Computed values

Crystal	Space group	System	Functional	Remark	Result
gaseous TiCpBr2	-	name: dibromo(cyclopentadienyl)titanium	ωB97X-D3(BJ)	-	Hirshfeld charge on the Ti atom 0.32 e; Hirshfeld charge on the cyclopentadienyl ligand 0.10 e; Hirshfeld charge on each Br atom -0.20 e; Hirshfeld spin population on the Ti atom 0.95; Hirshfeld spin population on the cyclopentadienyl ligand 0.05; Hirshfeld spin population on each Br atom 0.00
clean Co(0001)	-	surface Co atom (bonded to H and 9 Co; level with the adsorbate-free surface's top heavy atom; one of 6 alike) beside reacted GeH4 (split into GeH (on Co) and 3 × H (on Co)), θ = 1.19 nm⁻²	r²SCAN ΔSCF on r²SCAN+rVV10 geometries	its lab check passed, but had no case like this; other products may be lower; about the mean of a spin-split line	core-level Co 2p3/2 binding-energy shift (relative to the substrate's own line) -0.01 eV; initial-state part of the Co 2p3/2 shift (relative to the substrate's own line) -0.02 eV; final-state (screening) part of the Co 2p3/2 shift (relative to the substrate's own line) 0.01 eV
freestanding (101)-oriented Hf₀.₅Zr₀.₅O₂ thin film 8 cation layers thick, cut from the ferroelectric orthorhombic Pca2_1 phase	-	spontaneous polarization along c, Hf/Zr/Hf/Zr plane sequence, 2 H₂O/37 Å² adsorbed on each face, 1 H⁺/37 Å² shifted from the + face to the − face	r²SCAN on r²SCAN+rVV10 geometries	not checked against measurements; sensitive to the arrangement of H	vacuum level at the polarization's positive face minus that at its negative face 1.27 eV
surface reaction CH₃C_ads → CH₃_ads + C_ads over Mo(110)	-	-	RPBE//rev-vdW-DF2	-	activation barrier from the adsorbed reactant 1.69 eV
octafluorocyclobutane adsorbed on amorphous HfO2 with 6.7 OH per nm²	-	non-dissociative adsorption, θ = 0.84 nm⁻²	r²SCAN+rVV10	one small patch, and a learned potential made the glass	shortest bond from adsorbate F to surface Hf 2.94 Å; largest change in C-F bond length on adsorption 0.018 Å
elemental silicon-I	-	interstitial Si (Siᵢ), charge -1, spin 1/2, about C2v symmetry, nucleus: Si with 4 Si at 2.35 to 2.37 Å, 2.95 Å from the atom with the most spin, mean of 4 alike	hybrid DFT (HSE06)	probably depends on the cell's size; sensitive to the k-mesh; the isotropic part lacks core polarization	isotropic ²⁹Si hyperfine coupling a -94.2 MHz; axial ²⁹Si hyperfine coupling b (A∥ = a + 2b) -2.31 MHz
the 180° domain wall on (010) in polar orthorhombic (Pca21) ZrO2	-	with the tetragonal pattern kept and the polar layers shifted by half a cell, at -1% biaxial strain across the polar axis	DFT (r2SCAN)	not checked against measurements	wall energy 280.1 mJ/m²; barrier for the whole wall to move one step (with oxygen staying in its cation tetrahedron) 43.7 mJ/m²; change in polarization across the wall (with oxygen staying in its cation tetrahedron) 110.6 μC/cm²
one Sb atom on free-standing graphene with a trivacancy	-	-	r²SCAN+rVV10	this method missed its lab check	binding energy (at its deepest site, against the free atom, positive if bound) 5.12 eV; energy relative to the free atom (at the transition state for passing through) -3.45 eV; energy relative to bulk Sb (at its deepest site) -2.33 eV; energy relative to bulk Sb (at the transition state for passing through) -0.66 eV; energy relative to an adatom on the pristine sheet (at its deepest site) -4.96 eV; energy relative to an adatom on the pristine sheet (at the transition state for passing through) -3.28 eV
gaseous OsMe2⁻	-	quartet, anion of: dimethylosmium	PBE0-D3(BJ)//ωB97X-D3(BJ)	-	electronic energy of the doublet relative to the quartet 0.16 eV
adsorbed SiCl₃CH₃ on the Si-terminated (011) facet of PtSi (axes chosen so that b < a < c)	-	-	optB88-vdW//rev-vdW-DF2	the same calculation in rev-vdW-DF2 missed its lab check	adsorption energy (negative if bound) -0.53 eV; formation energy (against CH4(g), SiH4(g), HCl(g) and H2(g)) -2.99 eV
gaseous Me2S2⁻	-	doublet, anion of: dimethyl disulfide	ωB97X-D3(BJ)	-	Hirshfeld charge on each CH3 group -0.14 e; Hirshfeld charge on each S atom -0.36 e; Hirshfeld spin population on each CH3 group 0.04; lowest Hirshfeld spin population on one S atom 0.46; highest Hirshfeld spin population on one S atom 0.47
the aqueous cleavage of the Si-Si bond of Si(SiH3)(OH)F-SiH3 (a cluster model of silicon) by water	-	3 further explicit waters, in pure water, an alternative to the lowest path found, associative path	ωB97M-V/SMD//B3LYP-D4	this method missed its lab check	Gibbs energy barrier at 25 °C (largest rise from the reactants or any minimum reached first) 82.6 kJ/mol
fluorine–gold neutral-atom pair in isolation	-	lowest-lying state found, measured from the free-atom dissociation limit	scalar-relativistic Hartree-Fock	not checked against measurements	interaction energy (0.6 Å apart) 586.5 eV; interaction energy (0.7 Å apart) 335.7 eV; interaction energy (0.8 Å apart) 200.7 eV; interaction energy (0.9 Å apart) 122.8 eV; interaction energy (1 Å apart) 75.23 eV; interaction energy (1.1 Å apart) 45.36 eV
interstitial O at the asymmetric 52.2° grain boundary (3 -4 0)/(2 -11 10) (Σ75) in fcc Cu	-	site ranked 2 of 96 from the most stable by a learned potential, 1.04 solute atoms per nm²	DFT (PBEsol)	not checked against measurements	segregation energy from its most stable site in bulk Cu (negative if bound) -1.19 eV
a-SiO₂ slab with 4.1 surface OH per nm²	-	reaction O-H* + MoO2Cl2 → O-MoO2Cl* + HCl at a full inhibitor layer of butanoic acid (bound by nPrCOOH + OH* → C4H7O2* + H2O; 3.4 per nm²), less one molecule per cell,, at a gas pressure of 10 Pa, in a 1.45 nm² simulation cell	transition-state theory on rev-vdW-DF2//r²SCAN+rVV10	not checked against measurements; one patch of a glass that a learned potential made; the slab has a lower form; with estimated vibrations	Arrhenius activation energy of the reaction from the adsorbed state (400 °C) 0.51 eV; log10 of the rate constant of the reaction from the adsorbed state in s⁻¹ (400 °C) 9.4; log10 of the reverse rate constant in s⁻¹ (400 °C) 11.7; log10 of the reaction probability per collision (400 °C) -3.9
the product complex of the gas-phase ligand exchange Cu(iPr-amd) + Zn(C2H5)2 → Cu(C2H5) + Zn(iPr-amd)(C2H5)	-	singlet; iPr-amd: N,N'-diisopropylacetamidinate	ωB97X-D3(BJ)	-	Cu-N distance (bond that the reaction breaks) 1.91 Å; Cu-N Mayer bond order (bond that the reaction breaks) 0.59; Zn-C distance (bond that the reaction breaks) 2.49 Å; Zn-C Mayer bond order (bond that the reaction breaks) 0.25; Cu-C distance (bond that the reaction forms) 1.95 Å; Cu-C Mayer bond order (bond that the reaction forms) 0.81
amorphous phase of In-Ga-Zn-O with 1:2:1 cation stoichiometry	-	O atom (bonded to 1 In and 2 Ga at 1.86 to 2.30 Å), quenched structure 1, no defects	r²SCAN with semicore states	such values missed their lab check; a learned potential made the glass	quadrupole coupling C_Q of ¹⁷O 4.90 MHz
amorphous InGaZnO4 with 6.9 OH per nm²	-	surface Ga atom (bonded to 4 O, and to F of the adsorbate; 1.5 Å below the adsorbate-free surface's top heavy atom) beside reacted F2 (split into F (on Ga and Zn) and F (on Ga)), coverage 0.86 per nm²	HSE06 ΔSCF on r²SCAN+rVV10 geometries	its lab check passed, but had no case like this; one small patch, and a learned potential made the glass; the surface is metastable, as it has a lower form; its calibration, in a metal, may not carry over; other products may be lower	core-level Ga 2p3/2 binding energy (from the vacuum level of the adsorbate-free surface, calibrated to one measured line) 1122.78 eV
YAG (yttrium aluminium garnet)	-	Cl at an interstitial site (Clᵢ)	DD-RSH-CAM	the guest may have taken a host atom's site	distance from the Cl atom to its nearest neighbour, Al (charge +2) 2.30 Å; distance from the Cl atom to its nearest neighbour, Al (charge -1) 2.22 Å
ZB indium monophosphide	-	Pb-for-In substitution (PbIn)	r²SCAN+rVV10	-	unpaired electrons (charge +1) 0.0; unpaired electrons (charge 0) 1
reaction Ni(dmap)2(g) + 2 SiH3Cl(g) → NiSi(s) + 2 CH3N(CH3)CH2C(CH3)O(g) + SiCl2(g) + 4 H2(g)	-	dmap: 1-dimethylamino-2-propoxide	ωB97M(2) with measured sublimation enthalpies and rev-vdW-DF2's formation energy of the solid	the same calculation in ωB97M-V missed its lab check	reaction enthalpy at 298 K 1.89 eV
amorphous phase of In-Ga-Zn-O with 4:2:3 cation stoichiometry	-	In atom (bonded to 4 O at 2.03 to 2.12 Å), quenched structure 3, no defects	r²SCAN with semicore states	such values missed their lab check, which had only other elements; a learned potential made the glass	quadrupole coupling C_Q of ¹¹⁵In 369 MHz
wurtzite AlN co-doped with Ca (8.33% of cation sites) and Si (8.33% of cation sites)	-	(0001)-oriented film at +3% biaxial strain, single Al₄₀Ca₄Si₄N₄₈ special quasirandom structure	r²SCAN+rVV10	not checked against measurements	lattice constant a 3.235 Å; lattice constant c 4.926 Å
amorphous In-Ga-Zn oxide (In:Ga:Zn = 5:1:6)	-	O atom (neighbours Zn at 1.93 Å (which has 5 O), In at 2.16 Å (6 O), In at 2.22 Å (6 O), In at 2.41 Å (6 O)), defect-free, quenched sample 4, 1 eV broadening, energy scale calibrated to ZnO's measured peak	r²SCAN with a full core hole	such values missed their lab check; a learned potential made the glass	onset of the O K-edge absorption (where the cross-section reaches 0.25 Mb) 531.60 eV; centroid of the O K-edge absorption (over 528 to 548 eV) 538.28 eV; peak energy of the O K-edge absorption (1st of 2 peaks) 533.6 eV; peak energy of the O K-edge absorption (2nd of 2 peaks) 538.4 eV
TiSi₂ (titanium disilicide)	Fddd	Al-for-Ti substitution (AlTi), element-rich limits at μ_i = μ_i(pure element) or where a vacancy formation energy reaches zero, other compounds neglected	PBEsol on r²SCAN geometries	not checked against measurements	solution energy (Ti-rich, Al from bulk Al) 3.05 eV; solution energy (Si-rich, Al from bulk Al) 1.04 eV
monolayer SnSe₂ on monolayer GaSe in parallel alignment, on sliding from AbbA BcA to AbbA CaB registry	-	stacking listed bottom to top, anions in uppercase, layers strained to a common in-plane lattice constant	DFT-LDA	not checked against measurements	lattice constant 3.736 Å; change in the electrostatic potential step (vacuum above minus below) 93.2 mV; switchable 2D polarization (half the magnitude of the change in the vertical dipole per area) 0.413 pC/m; sliding barrier (out of AbbA BcA stacking) 20.49 meV per unit cell; sliding barrier per area (out of AbbA BcA stacking) 1.695 meV/Å²; sliding barrier (out of AbbA CaB stacking) 11.77 meV per unit cell
gas-phase reaction Ag(NEtMe) → Ag + NEtMe	-	-	r²SCAN-D4//PBE0-D3(BJ)	not checked against measurements	bond dissociation enthalpy at 298 K 116.7 kJ/mol
aqueous cleavage of the Si-O bond of Si(OH)3-OB(OH)3⁻ (a cluster model of borosilicate glass) by HF with H3O⁺	-	1 M pre-complexed etchant, +3 explicit H2O, associative route	r²SCAN-D4/SMD//B3LYP-D4	this method missed its lab check	Gibbs energy of the fourth intermediate relative to the separated reactants (adduct, 25 °C) -26.8 kJ/mol; Gibbs energy of the fifth transition state relative to the separated reactants (Si-O breaks, 25 °C) -13.4 kJ/mol; Gibbs energy of the product complex relative to the separated reactants (25 °C) -48.0 kJ/mol
aqueous-phase silicon–nitrogen bond scission by two HF in silicon nitride modeled as the Si(NH₂)₃-N(SiH₃)₂ cluster	-	1 M pre-complexed etchant, +3 explicit H2O, associative route	ωB97M-V/SMD//B3LYP-D4	this method missed its lab check; probably overstates the barrier, as another protonated group would leave first; another path, with a much lower barrier, may be taken instead; ωB97M-V's Si-N barriers are far below those from measured etch rates	gas-phase electronic part of the Gibbs energy barrier at 25 °C 64.7 kJ/mol; continuum solvation part of the Gibbs energy barrier at 25 °C 26.2 kJ/mol; zero-point part of the Gibbs energy barrier at 25 °C -14.5 kJ/mol; thermal enthalpy part of the Gibbs energy barrier at 25 °C -2.0 kJ/mol; entropic (-TΔS) part of the Gibbs energy barrier at 25 °C 5.1 kJ/mol
monoclinic (P21/c) ZrO2 with Sc on 6.25% of the cation sites and compensating vacancies on 1.56% of the O sites	-	clamped to the polar phase's (001) plane at 0% biaxial strain, in its own lowest orientation, one quasi-random Zr30Sc2O63 cell	DFT (PBEsol)	not checked against measurements	mean static permittivity (at fixed strain) 20.2; static permittivity normal to the film (at fixed strain, with its long axis along the film's normal and its twofold axis in the film's plane) 17.1; mean optical permittivity 5.27; lowest principal static permittivity (at fixed strain) 16.8; middle principal static permittivity (at fixed strain) 21.6; highest principal static permittivity (at fixed strain) 22.2
oxidation of the Si–Ge bond in the SiGe cluster model SiHF₂-GeH₃ by H₂O₂ in aqueous solution	-	stepwise oxidation mechanism, 3 additional explicit waters, etchant concentration 1 mol/L	PBE0-D3(BJ)/SMD//B3LYP-D4	this method missed its lab check; the change with temperature is unreliable; ωB97M-V's barriers for Ge and SiGe are far above those from measured etch rates	log10 of the Eyring rate per bond in s⁻¹ (80 °C, 1 mol/L of etchant) 4.3
LiAu₃Sn₄	P6₃mc	relaxed using the r2SCAN functional	LAK + Boltzmann transport with a constant mean free path	the same calculation in r2SCAN missed its lab check; so anisotropic that a polycrystal's value can lie far from the mean	apparent carrier density from the size of the mean Hall coefficient at 295 K 2.28 ×10²² cm⁻³; Hall mobility at 295 K per nm of mean free path 1.36 cm²/(V s)